When the (105) surface of Co2Pt3 (space group I4/mmm) (ending in Co2Pt3 over Co2Pt3) is calculated with r2SCAN, the outward displacement of the outermost Pt atoms relative to the slab centre is 0.00 Å and the outward displacement of the outermost Co atoms relative to the slab centre is -0.07 Å. When the La₃SnO₆ (0001) surface (space group #148) (terminated by half a layer of Sn, with 3 O beneath) is calculated with r2SCAN, the outward displacement of the outermost Sn atoms relative to the slab centre is 0.13 Å.